Computed values

1. Rb6SeI2Br2 (C2/m, monoclinic): r²SCAN+rVV10 electric field gradient (EFG) V_zz at selenium nuclei 3.16 ×10²¹ V/m², EFG asymmetry (Se) 0.38, electric field gradient (EFG) V_zz at iodine nuclei 1.11 ×10²¹ V/m², EFG asymmetry (I) 0.40, magnitude of the I quadrupole coupling constant 18.5 MHz, position of the highest-frequency peak in the iodine NQR spectrum 5.40 MHz
2. LaCuW2O8 (P-1, triclinic): DFT (r2SCAN) electric field gradient (EFG) V_zz at lanthanum nuclei -6.67 ×10²¹ V/m², EFG asymmetry (La) 0.91, magnitude of the La quadrupole coupling constant 33.2 MHz, position of the highest-frequency peak in the lanthanum NQR spectrum 6.48 MHz, electric field gradient (EFG) V_zz at copper nuclei 10.4 ×10²¹ V/m², EFG asymmetry (Cu) 0.58
3. BaYGa2 (P4/mmm, tetragonal): DFT (r2SCAN) electric field gradient (EFG) V_zz at barium nuclei -8.53 ×10²¹ V/m², EFG asymmetry (Ba) 0.00, magnitude of the Ba quadrupole coupling constant 48.7 MHz, position of the highest-frequency peak in the barium NQR spectrum 24.3 MHz, electric field gradient (EFG) V_zz at yttrium nuclei 8.51 ×10²¹ V/m², EFG asymmetry (Y) 0.00
4. Rb2Np3ZrO12 (R-3m, rhombohedral): r²SCAN+U electric field gradient (EFG) V_zz at rubidium nuclei 0.069 ×10²¹ V/m², EFG asymmetry (Rb) 0.03, magnitude of the Rb quadrupole coupling constant 0.222 MHz, position of the highest-frequency peak in the rubidium NQR spectrum 0.111 MHz, electric field gradient (EFG) V_zz at zirconium nuclei 1.68 ×10²¹ V/m², EFG asymmetry (Zr) 0.01
5. NaCr2ThO8 (I-4m2, tetragonal): r²SCAN+U electric field gradient (EFG) V_zz at sodium nuclei 0.33 ×10²¹ V/m², EFG asymmetry (Na) 0.00, magnitude of the Na quadrupole coupling constant 0.827 MHz, position of the highest-frequency peak in the sodium NQR spectrum 0.413 MHz, electric field gradient (EFG) V_zz at thorium nuclei 29.5 ×10²¹ V/m², EFG asymmetry (Th) 0.00
6. Sr2InAlSe5 (Cmc21, orthorhombic): r²SCAN+rVV10 electric field gradient (EFG) V_zz at indium nuclei 3.26 ×10²¹ V/m², EFG asymmetry (In) 0.09, magnitude of the In quadrupole coupling constant 60.9 MHz, position of the highest-frequency peak in the indium NQR spectrum 10.1 MHz, electric field gradient (EFG) V_zz at aluminum nuclei -1.06 ×10²¹ V/m², EFG asymmetry (Al) 0.83
7. Mn2Au6In (C2/m, monoclinic): DFT (r2SCAN) electric field gradient (EFG) V_zz at manganese nuclei -1.33 ×10²¹ V/m², EFG asymmetry (Mn) 0.48, magnitude of the Mn quadrupole coupling constant 10.7 MHz, position of the highest-frequency peak in the manganese NQR spectrum 3.07 MHz, electric field gradient (EFG) V_zz at indium nuclei -4.71 ×10²¹ V/m², EFG asymmetry (In) 0.52
8. ScZn11 (I41/amd, tetragonal): DFT (r2SCAN) electric field gradient (EFG) V_zz at scandium nuclei -0.29 ×10²¹ V/m², EFG asymmetry (Sc) 0.00, magnitude of the Sc quadrupole coupling constant 1.52 MHz, position of the highest-frequency peak in the scandium NQR spectrum 0.326 MHz
9. CdAlCrO4 (P4122): r²SCAN+U electric field gradient (EFG) V_zz at chromium nuclei -2.66 ×10²¹ V/m², EFG asymmetry (Cr) 0.05, magnitude of the Cr quadrupole coupling constant 9.65 MHz, position of the highest-frequency peak in the chromium NQR spectrum 4.83 MHz
10. YAu2Ga2 (P4/nmm, tetragonal): DFT (r2SCAN) electric field gradient (EFG) V_zz at yttrium nuclei 3.15 ×10²¹ V/m², EFG asymmetry (Y) 0.00
11. ScRu5Al4 (P4/mmm, tetragonal): DFT (r2SCAN) electric field gradient (EFG) V_zz at scandium nuclei -0.80 ×10²¹ V/m², EFG asymmetry (Sc) 0.00, magnitude of the Sc quadrupole coupling constant 4.27 MHz, position of the highest-frequency peak in the scandium NQR spectrum 0.914 MHz
12. Sc3Au2In (P-3m1, trigonal): DFT (r2SCAN) electric field gradient (EFG) V_zz at indium nuclei -6.26 ×10²¹ V/m², EFG asymmetry (In) 0.00, magnitude of the In quadrupole coupling constant 117 MHz, position of the highest-frequency peak in the indium NQR spectrum 19.5 MHz